Computed values

r2SCAN run on Zn-doped cubic BN (F-43m) with 3.12% of the B sites substituted (2.7×10²¹ cm⁻³), neutral dopants arranged periodically, fixed undoped r2SCAN cell, without spin-orbit interaction (remark: not checked against measurements; its carriers are neither clearly free nor bound; the valence band edge is ill-defined) finished: calculated VBM-referenced mean energy of the in-gap impurity band (IB) for majority spin = 0.11 eV, calculated energy of the in-gap impurity band bottom in the majority-spin channel with respect to the valence band edge = -0.04 eV, calculated top of the majority-spin in-gap impurity band relative to the VBM = 0.31 eV, occupancy of the majority-spin in-gap impurity band = 97 %, Zn contribution to the majority-spin impurity band in the band gap = 15 %, percentage of the dopant-induced majority-spin band in the gap residing on the atoms next to zinc = 33 %
RPBE ΔSCF on r2SCAN+rVV10 geometries run on clean Co(0001), O atom (bonded to C, and to Co of the surface; one of 2 alike) of intact adsorbed CoCp(CO)2, areal coverage of 1.19 per square nanometer (remark: not checked against measurements) finished: EB(O 1s) plus adsorbate-free surface work function, minus EB of O bonded to C in gaseous CoCp(CO)2 = -3.29 eV
harmonic transition-state theory on rev-vdW-DF2 run on decomposition CH3CNCH2* → CH3C* + CH2N* on θ-CuAl2(101) with Al/Cu termination (remark: this method missed its lab check on barriers) finished: decadic logarithm of the forward rate coefficient in s⁻¹ at 200 °C = -0.8, decadic logarithm of the forward rate coefficient in s⁻¹ at 300 °C = 1.6, decadic logarithm of the forward rate coefficient in s⁻¹ at 400 °C = 3.4
PBEsol on rescaled r2SCAN geometries run on Ag (Fm-3m), free-standing (111) nanofilm (thickness 1.19 nm), 5 layers of atoms, upper face decorated with ordered fluorine adatoms (6.9 nm⁻²), J ∥ [1-21], T = 300 K (remark: not checked against measurements) finished: width-normalized ballistic conductance = 10.4 G₀/nm, Sharvin conductance per unit cross section GSh/A = 0.690 ×10¹⁵ S/m², ballistic conductance per area normalized to the bulk value = 0.779, σ/σ_bulk in the constant relaxation time approximation with τ = τ_bulk = 0.585, G_bal/G_bal,clean along the same crystal direction = 0.794
HSE06 on r2SCAN geometries run on In-Ga-Zn oxide (amorphous, 1:1:4 metal atomic ratio), Zn atom (bonded to 4 O; 3.68 Å from the defect) (the lower in coupling of 2 such) at interstitial H (charge +1; as a hydroxyl; nearest metals Zn at 2.4 Å, Zn at 2.5 Å, Zn at 2.5 Å, Zn at 2.7 Å and In at 3.2 Å) (remark: such values missed their lab check; a learned potential made the glass; the sign means little, as η is near 1) finished: C_Q(⁶⁷Zn) = -14.9 MHz
r2SCAN run on Cu at the coincidence interface of Rh(111) with N-terminated wurtzite AlN(000-1), one solute atom per 0.75 nm², matched at 4:3 surface cells, rotated by 30°, AlN strained by -0.1% and -0.1% (remark: this method missed its lab check; an idealized interface, with no sites tried inside the AlN; includes a transfer of charge that parted faces wouldn't have) finished: change in ideal work of separation per segregant atom, Rice-Wang thermodynamic model, segregant on the AlN fracture surface (negative if embrittling) = 0.09 eV, areal change in work of separation caused by the solute (negative if embrittling), solute on the AlN fracture surface = 0.02 J/m^2
G0W0@ωB97X-D3(BJ)//ωB97X-D3(BJ) run on gaseous WCl5(OMe2), name: pentachloro(dimethyl ether)tungsten (remark: not checked against measurements) finished: binding energy of occupied level 7 counted down from the HOMO, degenerate levels counted once = 12.6 eV, binding energy of occupied level 8 counted down from the HOMO, degenerate levels counted once = 12.9 eV, binding energy of occupied level 9 counted down from the HOMO, degenerate levels counted once = 13.0 eV, binding energy of occupied level 10 counted down from the HOMO, degenerate levels counted once = 13.3 eV, binding energy of occupied level 11 counted down from the HOMO, degenerate levels counted once = 13.5 eV, binding energy of occupied level 12 counted down from the HOMO, degenerate levels counted once = 13.5 eV
HSE06 on r2SCAN geometries run on amorphous Ga-Zn-O with Ga:Zn = 1:2, Ga atom (bonded to 4 O; 3.33 Å from the defect) at an O vacancy (charge +2; the missing O was bonded to 1 Ga and 2 Zn; nearest metals Zn at 1.7 Å, Ga at 2.6 Å, Zn at 3.1 Å, Zn at 3.2 Å and Ga at 3.3 Å) (remark: such values missed their lab check; a learned potential made the glass) finished: ⁷¹Ga quadrupole coupling C_Q (eQV_zz/h) = 19.1 MHz